Within DFT-HSE06, a (11-20)-oriented surface of barium hexafluoronickelate(IV) (No. 166) (7.3 Å film) is found to have a conduction band minimum below the vacuum level of 6.3 eV.

Within DFT-HSE06, a (010) surface slab of Zn3Au2Y3 (about 10 Å thick (on the ordered crystal's own axes)) is found to have a WF of 3.1 eV.

Within DFT-PBEsol, a (1 0 0)-oriented SnMgNa2Se4 surface (No. 82) (10.3 Å film) is found to have a conduction band minimum below the vacuum level of 4.1 eV.

Within HISS, Ga4AgBa2Ge3 (No. 115) is found to have an average DOS within approximately ±0.4 eV of the Fermi level of 0.274 states/eV per atom.

Within DFT-r2SCAN, a (11-20)-oriented Cu2ScYO4 surface (No. 164) (6.7 Å film) is found to have an E_vac − E_VBM of 4.2 eV.

Within DFT-r2SCAN, the Br_S defect (site 5 of 5) in Zn4Cd4S5Te3 (No. 156) (1 in 15) (remark: doubtful) is found to have a total spin moment ms of the cell of 0.333 Bohr magnetons and a largest single-site spin moment (m_max) of 0.020 Bohr magnetons.

Within vdW-DF-cx, a (10-10)-oriented AlGa5N3As3 surface (No. 157) (16.0 Å film) is found to have a WF of 4.3 eV.

Within PET-OMat-S (machine-learned potential), SnAu2Ag (No. 36) is found to have a V/N of 20 Å^3/atom.

The Fe_Mn defect (site 1 of 3) in Mn5Li7O12 (No. 10) (1 in 10) was studied in DFT-HSE06 (remark: doubtful: it includes the strain energy of another functional's geometry), where its substitution energy equals -0.7 eV.

The N_O defect in HoOH (No. 216) (25% N) was studied in ωB97X (remark: doubtful), where its theoretical widest gap in the density of states around EF equals 5.617 eV, its theoretical energy gap between occupied and unoccupied states equals 0.000 eV, its total spin moment ms of the cell equals 15.44 Bohr magnetons and its largest single-site spin moment (m_max) equals 3.928 Bohr magnetons.

The (0001) surface of Rh2Pd (P-3m1) (6.6 Å film) was studied in HISS+SOC, where its WF equals 4.8 eV.

The V_Se^× defect (site 4 of 4) in Cr5KSe8 (No. 12) (28-atom cell, from the pure elements) was studied in optPBE-vdW (remark: doubtful: it includes the strain energy of another functional's geometry), where its ΔEf equals 2.5 eV.